Calculated properties

Sb2AlFeO6 (space group Pmm2)
functional: PBE
remark: not the ground state
theoretical band-gap energy: 0.53 eV

HfSeTe, 2D slab, +2.4% in-plane biaxial strain
functional: RPBE
theoretical band-gap energy: 0.43 eV

Mg4SnSiO8 (space group F-43m)
functional: HSEsol
theoretical band-gap energy: 4.88 eV

ordered Mg0.5Zn0.5Se (space group #160), P = 0.5 GPa
functional: PBE
theoretical band-gap energy: 1.70 eV

potassium trisulfide (K2S3) (space group #36), +3% (001) biaxial strain, out-of-plane dimension fixed
functional: WC
theoretical band-gap energy: 1.16 eV

HfZrTiN3 (space group Imm2), -0.8% uniaxial strain along [100]
functional: r²SCAN
theoretical band-gap energy: 0.00 eV

AlGa3P4 (space group P-43m), -2.4% biaxial strain in the (001) plane
functional: HSE06@PBE
theoretical band-gap energy: 2.00 eV

SnPtS4 (space group #10), biaxial ε∥ = -1%, (100) plane
functional: GW (G0W0 from PBE)
theoretical band-gap energy: 1.67 eV